Cu3IrO5 in P2/m, #10 was studied in r2SCAN, where its largest atom-resolved magnetic moment equals 0.57 Bohr magnetons, its spontaneous magnetization equals 0.00 T, its Fermi-level spin polarization magnitude equals 0.00 % and its energy by which FM order is favored over the best competing order equals -53 meV per magnetic atom.